Within DD-PBE0, CsKLi2ZrSe4 in No. 3 (uniaxially strained by -2% along [100]) is found to have a calculated bandgap of 4.11 eV.
Within PET-OMat-S (machine-learned potential), Sc4HfTiIn6 in I4/mmm (+0.75% biaxial strain in the (001) plane) (remark: without LO-TO splitting) is found to have a highest phonon wavenumber at q = 0 (without LO–TO splitting) of 231 cm^-1.
the tungsten molybdenum selenide WMo3Se8 in No. 187 was studied in GFN1-xTB (tight binding) (remark: doubtful: it relaxed to a cell whose proportions differ from the given one's by over 8%; without LO-TO splitting), where its highest phonon wavenumber at q = 0 (without LO–TO splitting) equals 302 cm^-1.
Within r2SCAN, NbZr2C in Cmcm is found to have a ρ of 7.121 g/cm3, an avg. NN distance r_NN of 2.359 Å, a unit-cell edge length a of 3.161 Å, a lattice parameter b of 11.00 Å, a c-axis length of 7.712 Å and an average distance from the Zr site to its 5 nearest neighbors of 2.692 Å.
Within revTPSS, the calcium iridium ruthenium silicide CaIrRuSi2 in No. 119 is found to have an E_f of -0.84 eV atom⁻¹.
Within r2SCAN, intermetallic PtCu in No. 129 (lattice parameters set to PtAu values) is found to have a c-axis resistivity–mean free path product of 16.05 10⁻¹⁶ Ω m².
Within r2SCAN, YPt2Ge2 in I4/mmm (remark: without LO-TO splitting) is found to have a highest phonon wavenumber at q = 0 (without LO–TO splitting) of 269 cm^-1.
pyrite-type ZnO2 ((001) in-plane biaxial strain of -3%) was studied in PBEsol, where its energy relative to the unstrained structure equals 15.65 meV per atom and its direction-averaged in-plane stress σ_ip (positive for tension) equals -9.210 GPa.